{"formula": "Pt", "sg": "P63/mmc", "xc": "DFT-LDA", "mean density of states in a window of roughly ±0.2 eV centred on E_F [states/eV per atom]": 1.704, "⟨v_F⟩ [10⁵ m/s]": 3.443, "total energy with respect to the face-centered cubic phase [meV/atom]": 29.74}
{"formula": "Mg2PdAg", "sg": "Fm-3m", "xc": "r²SCAN+rVV10", "mean density of states in a window of roughly ±0.2 eV centred on E_F [states/eV per atom]": 0.311, "⟨v_F⟩ [10⁵ m/s]": 11.64, "ħω_p (directional average) [eV]": 8.338, "direction-averaged ρλ [10⁻¹⁶ Ω m²]": 8.548}